First-principles data

crystal & symmetry & case & functional & remark & result \\
\hline
PbCdI4 & P3m1 & +3.6% biaxial strain in the (0001) plane & LDA & - & lowest zone-center optical phonon frequency (negative if imaginary) 17.32 cm^-1 \\
Mn2SSe & R-3m & +1.5% biaxial strain in the (0001) plane & SevenNet-0 (machine-learned potential) & - & lowest zone-center optical phonon frequency (negative if imaginary) 103.4 cm^-1 \\
Ba2LaTi3O8 & P4/mmm & - & PW91 & - & lowest zone-center optical phonon frequency (negative if imaginary) 78.45 cm^-1 \\
PdSn & P63/mmc & - & PET-OMAD-S (machine-learned potential) & - & lowest zone-center optical phonon frequency (negative if imaginary) 112.5 cm^-1 \\
Al3PAs2 & P3m1 & - & GFN1-xTB (tight binding) & - & lowest zone-center optical phonon frequency (negative if imaginary) 45.48 cm^-1 \\
InPGe & P63/mmc & - & PET-OMat-S (machine-learned potential) & doubtful: it relaxed to a cell whose proportions differ from the given one's by over 8% & lowest zone-center optical phonon frequency (negative if imaginary) -118.9 cm^-1 \\
AuCu3-type YIn3 & Pm-3m & - & r²SCAN & - & lowest zone-center optical phonon frequency (negative if imaginary) 90.56 cm^-1 \\
WGeO4 & Cmmm & - & PBEsol & - & lowest zone-center optical phonon frequency (negative if imaginary) 107.4 cm^-1 \\
ordered Si0.5Ge0.5 & P3m1 & - & Tersoff (force field) & - & lowest zone-center optical phonon frequency (negative if imaginary) 86.00 cm^-1 \\
SnPbGe2 & Pmm2 & - & MACE-MPA-0 (machine-learned potential) & - & lowest zone-center optical phonon frequency (negative if imaginary) 28.86 cm^-1 \\
PbGeSi2O8 & C2 & - & SevenNet-0 (machine-learned potential) & - & lowest zone-center optical phonon frequency (negative if imaginary) 54.53 cm^-1 \\
BeCd3S2Se2 & P3m1 & - & PET-OMAD-S (machine-learned potential) & - & lowest zone-center optical phonon frequency (negative if imaginary) 29.22 cm^-1 \\
ordered Mg0.75Zn0.25O & P4/mmm & ε_[001] = -3%, uniaxial & LDA & - & lowest zone-center optical phonon frequency (negative if imaginary) 148.4 cm^-1; average high-frequency dielectric constant 3.539; direction-averaged n(0) 1.881; birefringence Δn (ne − no) -0.051 \\
LaAlSc2O6 & P-3m1 & - & SevenNet-0 (machine-learned potential) & - & lowest zone-center optical phonon frequency (negative if imaginary) -188.0 cm^-1 \\
BaPb3 & Pm-3m & - & AM05 & - & lowest zone-center optical phonon frequency (negative if imaginary) -32.69 cm^-1 \\
Co2NI & P-4m2 & - & PET-MAD-S 1.6 (machine-learned potential) & - & lowest zone-center optical phonon frequency (negative if imaginary) 62.44 cm^-1 \\
Ta2Mo2O11 & R-3m & - & PBE+D3(BJ) & - & lowest zone-center optical phonon frequency (negative if imaginary) 14.31 cm^-1 \\
ordered AlTe0.25Se0.25S0.5 & P3m1 & - & PBE+D3(BJ) & - & lowest zone-center optical phonon frequency (negative if imaginary) 24.76 cm^-1 \\
C7Si5 & C2 & - & PBEsol & - & lowest zone-center optical phonon frequency (negative if imaginary) 256.2 cm^-1 \\
Ru2Ni & C2/m & - & MACE-MPA-0 (machine-learned potential) & - & lowest zone-center optical phonon frequency (negative if imaginary) 118.7 cm^-1 \\
ordered AlP0.5As0.5 & R3m & ε_[0001] = +3%, uniaxial & PBE & - & lowest zone-center optical phonon frequency (negative if imaginary) 93.96 cm^-1 \\
TaWMoRu & F-43m & - & MACE-MPA-0 (machine-learned potential) & - & lowest zone-center optical phonon frequency (negative if imaginary) 125.2 cm^-1 \\
2H-SiC & P63mc & ε_biax = -1.2% in the (10-10) plane & MEAM (force field) & - & lowest zone-center optical phonon frequency (negative if imaginary) 236.9 cm^-1 \\
LiMg & P-6m2 & ε_biax = +0.75% in the (10-10) plane & MEAM (force field) & - & lowest zone-center optical phonon frequency (negative if imaginary) 87.83 cm^-1 \\
InGaAlSb3 & Imm2 & ε_biax = +2% in the (100) plane & PET-OMat-S (machine-learned potential) & - & lowest zone-center optical phonon frequency (negative if imaginary) 44.04 cm^-1 \\
CaCdAl & P-62m & - & MACE-MPA-0 (machine-learned potential) & - & lowest zone-center optical phonon frequency (negative if imaginary) 69.94 cm^-1 \\
CaSi2 & P4132 & - & PET-OMat-S (machine-learned potential) & - & lowest zone-center optical phonon frequency (negative if imaginary) 70.16 cm^-1 \\
TaWN2 & Pmm2 & ε_biax = +0.5% in the (010) plane & PBEsol & - & lowest zone-center optical phonon frequency (negative if imaginary) 137.2 cm^-1 \\
rhombohedral KNbO3 & R3m & +1.6% (0001) biaxial strain, out-of-plane dimension fixed & LDA & - & lowest zone-center optical phonon frequency (negative if imaginary) 166.8 cm^-1 \\
YPaO4 & I41/amd & ε_biax = +4.5% in the (001) plane & PBEsol & - & lowest zone-center optical phonon frequency (negative if imaginary) 112.8 cm^-1; average high-frequency dielectric constant 5.552; direction-averaged n(0) 2.356; birefringence Δn (ne − no) -0.006 \\
Ta2NbAl6 & C222 & - & PET-OMat-S (machine-learned potential) & - & lowest zone-center optical phonon frequency (negative if imaginary) -88.10 cm^-1 \\
CsGeI2Br & Pmmm & +2% (001) biaxial strain, out-of-plane dimension fixed & r²SCAN & - & lowest zone-center optical phonon frequency (negative if imaginary) -136.3 cm^-1 \\